First-principles data

formula	space group	system	theory	theoretical bandgap [eV]
IrCu2Ga	P4/mmm	-	HSE06	0.00
orthorhombic AlBNP	Pmc2_1	(100) plane strained biaxially by -1.5%	PBE0	2.28